monoclinic HfO2 (space group P21/c), Nb dopant on a Hf site adjacent to a Sc dopant on a Hf site, charge +1, spin 1/2, about C1 symmetry, nucleus: Hf with 7 O at 2.03 to 2.23 Å, 2.15 Å from the atom with the most spin / DD-PBE0 on HSE06 geometries (remark: the isotropic part lacks core polarization) / ¹⁷⁷Hf Fermi contact hyperfine interaction -17.8 MHz / ¹⁷⁷Hf dipolar HFC A_dip (A∥ = A_iso + 2A_dip) -0.68 MHz